Task: estimate the LAK on r²SCAN geometries result for an O atom (bonded to 2 In and 1 Ga; 2.73 Å from the defect) at an O vacancy holding two H (charge 0; as two H on metals; the missing O was bonded to 1 In, 1 Ga and 1 Zn; nearest metals Ga at 2.0 Å, Zn at 2.2 Å, In at 2.2 Å, Ga at 3.0 Å and Zn at 3.7 Å) in amorphous InGaZnO4 of low density (4.75 g/cm³) (remark: such values missed their lab check; a learned potential made the glass; the sign means little, as η is near 1).
Answer: ¹⁷O C_Q -4.99 MHz